Simulation summary

Compound, Space group, System, Theory, Remark, Result, expt.
clean ruthenium (0001) surface, -, "FC6H4NH2 adsorbed, slab cell with a surface area of 1.01 nm²", r2SCAN+rVV10, -, "molecular adsorption energy, E(surface + molecule) − E(surface) − E(molecule) -3.35 eV", -
clean tungsten (110) surface, -, "reaction Ru(tmm)(CO)3 → Ru(tmm)(CO)2* + CO* (Ru(tmm)(CO)3 = tricarbonyl(trimethylenemethane)ruthenium) at a full inhibitor layer of butylphosphonic acid (bound by BuPO3H2 → PC4H10O3* + ½ H2; 5.4 per nm²), surface cell area 1.48 nm², p = 10 Pa", transition-state theory on rev-vdW-DF2//r2SCAN+rVV10, "not checked against measurements; from a constrained structure, not a true saddle; the inhibitors move aside, over an unknown barrier; with estimated vibrations", log10 of the rate constant from the adsorbed state in s⁻¹ at 250 °C -71.0, -
nickel monosilicide (NiSi), No. 62, "(100) slab, outer planes as cut: Si/Si/Ni/Ni at depths of 0.0/0.7/1.6/1.7 Å, axes: 5.2 × 3.4 × 5.6 Å", r2SCAN+rVV10//rev-vdW-DF2, not checked against measurements, electron work function 5.17 eV, NiSi (Pnma): work function = 4.84 eV
the aqueous cleavage of the Si-Si bond of SiH2(OH)-Si(OH)3 (a cluster model of silicon) by water, -, "3 further explicit waters, in pure water, associative path", ωB97M-V/C-PCM//B3LYP-D4, this method missed its lab check; the change with temperature is unreliable, common logarithm of the transition-state theory (TST) rate per bond per second in pure water at 80 °C -5.8; common logarithm of the transition-state theory (TST) rate per bond per second in pure water at 160 °C -4.1, -
reaction Rh(Me-amd)(CO)2(g) + 2 (CH3)2NNH2(g) → Rh(s) + 2 CH3NCH2(g) + 4 HCN(g) + 2 CO(g) + 11/2 H2(g), -, "Me-amd: N,N'-dimethylacetamidinate", optB88-vdW//rev-vdW-DF2, "this method missed its lab check, putting depositions too far uphill", "reaction energy without zero-point or thermal corrections 8.14 eV; Gibbs reaction energy at 200 °C, all gases at 1 bar each -0.58 eV; Gibbs reaction energy at 300 °C, all gases at 1 bar each -2.04 eV; Gibbs reaction energy at 400 °C, all gases at 1 bar each -3.52 eV", -
"O-transfer step from adsorbed CCHCHO to the Ir(111) surface, CCHCHO* → CHCHC* + O*", -, -, rev-vdW-DF2, -, C-O separation at the saddle point for the dissociating bond 2.19 Å; magnitude of the TS imaginary frequency with the slab atoms held fixed 303 cm⁻¹; q_Bader(ads) at the TS -1.02 e; ZPVE correction to the forward barrier height -0.09 eV, -
SiGe, No. 216, "PKA on the Ge sublattice, T = 0 K, 144 atoms, CN = 4 (Si), initial velocity along [-0.2 -1 -0.57], 29° off the PKA→bonded neighbor vector, impact parameter b = 1.2 Å to Si 2.1 Å ahead", r2SCAN molecular dynamics, -, maximum excursion d_max of the primary knock-on atom (PKA) following a recoil of 20.6 eV 3.51 Å; maximum excursion d_max of the primary knock-on atom (PKA) following a recoil of 22.6 eV 3.65 Å; maximum excursion d_max of the primary knock-on atom (PKA) following a recoil of 24.8 eV 3.77 Å, -
carbon-doped oxide (SiCOH) with one CH3 for every three Si (amorphous Si₃₀C₁₀O₅₅H₃₀ model), -, "one CO2 molecule, single-cell bottleneck, center-to-nearest-atom distance 2.36 Å in the pristine glass, closest approach 2.35 Å between O and H", transition-state theory on r2SCAN+rVV10, "not checked against measurements; the glass is a bond-switching model; one of the path's saddles is unconfirmed, so the barrier may be too low; uncertain by an order of magnitude or more; a real film may be far more permeable", "log10(P in mol/m/s/Pa) for the given cell, dilute-gas regime, 200 °C -20.6; log10(P in mol/m/s/Pa) for the given cell, dilute-gas regime, 400 °C -19.1", -
amorphous In-Ga-Zn oxide (In:Ga:Zn = 1:1:2), -, "O atom (bonded to 2 In and 2 Zn; 3.03 Å from the defect) at interstitial H (charge +1; as a hydroxyl; nearest metals Ga at 2.4 Å, Zn at 2.5 Å, Zn at 2.6 Å, Zn at 2.8 Å and Ga at 2.9 Å)", HSE06 on r2SCAN geometries, such values missed their lab check; a learned potential made the glass, nuclear quadrupole coupling constant C_Q of ¹⁷O -2.62 MHz, -
the gas-phase dissociation BClBr2⁻ → BBr2 + Cl⁻, -, -, ωB97M-V//ωB97X-D3(BJ), not checked against measurements, E_diss at 0 K 2.21 eV, -
aqueous oxidation of the Si-Si bond of SiH(SiH3)2-SiH3 (a cluster model of silicon) by H2O2 with F⁻, -, "stepwise oxidation mechanism, with 3 additional explicit waters, etchant as a preformed complex at 1 M", ωB97M-V/SMD//B3LYP-D4, this method missed its lab check, "relative Gibbs energy of the pre-reactive complex (25 °C, separated reactants as zero) 19.3 kJ/mol; relative Gibbs energy of the intermediate (bond unbroken, 25 °C, separated reactants = 0) 72.5 kJ/mol; second transition-state free energy at 25 °C for silicon–oxygen bond formation with hydrogen transfer and cleavage of the Si–Si and O–O bonds, referenced to infinitely separated reactants 107.3 kJ/mol; product-complex free energy at 25 °C, referenced to the free reactants -458.8 kJ/mol", -
freestanding (011)-oriented monoclinic Hf₀.₅Zr₀.₅O₂ (P21/c) thin film with a thickness of 12 cation layers, -, "plane-by-plane Hf/Zr ordering, uncovered surfaces", one-shot HSE06 on r2SCAN+rVV10 orbitals and geometries, this method missed its lab check; the k-mesh can miss a band edge, ionisation energy from the bulk band edge (mean of both faces) 7.04 eV, -
the gas-phase reaction Sb(nPr)3 → Sb(nPr)2 + nPr, -, -, ωB97M(2)//PBE0-D3(BJ), -, bond dissociation enthalpy at 298 K 245.3 kJ/mol, -
"tetragonal ZrO₂ in P42/nmc with Al at 6.25% of the cation sites, compensating O vacancies at 1.56% and non-compensating O vacancies at 1.56% of the O sites", -, "fully relaxed, single Zr₃₀Al₂O₆₂ SQS", r2SCAN, not checked against measurements, "short lattice constant of the pseudocubic cell 5.067 Å; pseudocubic lattice parameter b_pc, with a_pc ≤ b_pc ≤ c_pc 5.071 Å; largest pseudocubic lattice parameter 5.207 Å", -
molybdenum phosphide (MoP), No. 187, "freestanding 0.84 nm thick membrane with (101̄0) surface orientation, made, asymmetric slab of 6 atomic layers, ordered F adlayer of 9.7 atoms/nm² on the P-terminated top surface, T = 300 K, transport along [12̄10]", PBEsol + non-self-consistent spin-orbit coupling on rescaled r2SCAN geometries, not checked against measurements, G_ball/W (ΔE_F = -0.2 eV) 6.77 G₀/nm; G_ball/W (ΔE_F = -0.1 eV) 6.97 G₀/nm; G_ball/W (ΔE_F = +0.1 eV) 7.90 G₀/nm; G_ball/W (ΔE_F = +0.2 eV) 6.97 G₀/nm, -
a-SiO₂ with an OH site density of 4.1 sites/nm², -, "reaction O-H* + Hf(OtBu)4 → O-Hf(OtBu)3* + tBuOH (Hf(OtBu)4 = tetrakis(tert-butoxo)hafnium) at a full inhibitor layer of trimethoxy(propyl)silane (bound by Si(nPr)(OMe)3 + H* → SiC5H13O2* + CH4O; 2.8 per nm²), less one molecule per cell,, slab cell with a surface area of 1.45 nm²", ωB97M-V//r2SCAN+rVV10, not checked against measurements; one patch of a glass that a learned potential made; the slab has a lower form, E_TS relative to the separated reactants 0.29 eV; E(adsorbed products) − E(separated reactants) -0.18 eV; reaction energy between isolated reactants and isolated products 0.18 eV, -
an O vacancy near the interface of Si4O5N2 on Si(001), -, "0.3 Å into the amorphous Si4O5N2 from interface 1, total charge 0, reaction: Si-Si + HF → Si-F + H-Si", r2SCAN+rVV10, one path at one site in one model; not checked against measurements, energy of the transition state relative to the final state 2.66 eV, -
"bare Si(100), with buckled dimers (p(2×2))", -, "I atom (bonded to Si; one of 3 alike) of intact adsorbed SiI4, coverage 0.85 per nm²", HSE06 ΔSCF on r2SCAN+rVV10 geometries, "not checked against measurements; at best metastable, as a reacted form is lower; less sure, as electrons probably drifted into a level that the hole pulls down", ΔBE(I 3d5/2) vs. I bonded to Si in SiI₄(g) -1.16 eV, -
bare monoclinic HfO2(-111), -, "ordered monolayer of the phosphonic acid C6H7O3P (R-PO(OH)2 → RPO3H* + H*, R = phenyl, H* on a surface anion), 4.58 molecules per nm², 2 per cell", rev-vdW-DF2, "this kind of calculation missed its lab check; a proton has passed between the heads, so the equation gives their average form", "monolayer thickness (top atom of the uncoated surface to top atom of the molecules, excluding H) 6.1 Å", -
CH₂C(ads) → CH₂(ads) + C(ads) on Si-terminated Mo₃Si(110), -, -, harmonic transition-state theory on RPBE//rev-vdW-DF2, -, "base-10 logarithm of the forward reaction rate constant in s⁻¹ at 200 °C -6.0; base-10 logarithm of the forward reaction rate constant in s⁻¹ at 300 °C -2.7; base-10 logarithm of the forward reaction rate constant in s⁻¹ at 400 °C -0.3; log10 of the reverse rate constant in s⁻¹ at 300 °C, per site at unit coverages 7.1", -
Si(001)-(2×1):H, -, "neutral Pb atom on Si's site, lateral cell size 2.36 nm²", r2SCAN+rVV10, "its k-points omit Γ, so the gap may be too wide", "highest occupied level of the slab (with Pb in the third atomic layer (between the dimer rows), relative to vacuum) -5.00 eV; lowest unoccupied level of the slab (with Pb in the third atomic layer (between the dimer rows), relative to vacuum) -3.65 eV; highest occupied level of the slab (with Pb in the third atomic layer (under a dimer row), relative to vacuum) -5.03 eV; lowest unoccupied level of the slab (with Pb in the third atomic layer (under a dimer row), relative to vacuum) -3.68 eV", -
c-boron nitride, -, carbon substitutional on boron, r2SCAN with HSE06 band edges, this method missed its lab check, highest stable charge state 1 e; lowest stable defect charge state -1 e, -
a Si dangling bond (backed by two Ge and one O) near the interface of HfO2/SiO2 on Si0.75Ge0.25(001) strained to Si, -, "0.4 Å into the Si0.75Ge0.25 from interface 4, the lower (001) face of Si0.75Ge0.25 against SiO2, total charge 0, reaction: Si-H → H in one of that atom's back bonds", r2SCAN + transition-state theory with a kT/h prefactor, one path at one site in one model; the same calculation in HSE06 missed its lab check, "lg(k_f/s⁻¹), ZPE-corrected, at 125 °C -10.3; lg(k_f/s⁻¹), ZPE-corrected, at 400 °C -0.6", -
"breaking of the Si-Ge bond in a cluster model of SiGe, SiH(GeH₃)F-GeH₃, on reaction with HF in the aqueous phase", -, "3 additional explicit water molecules, 1 M etchant, associative mechanism", LC-ωPBE-D3(BJ)/SMD//B3LYP-D4, this method missed its lab check, "product-complex free energy at 25 °C, referenced to the free reactants -58.4 kJ/mol", -